DFT results

DFT-r2SCAN gives Y(SO4)(OH) [P2_1/c] a density of states effective mass for electrons of 6.4 m₀, an effective density of states in the conduction band at 300 K of 4e+20 per cm³, an energy offset of the second conduction band from the first of 0.00 eV, an effective mass (holes) of 7.9 m₀, a mdh* of 6.1 m₀ and an effective density of states in the valence band at 300 K of 3.8e+20 per cm³.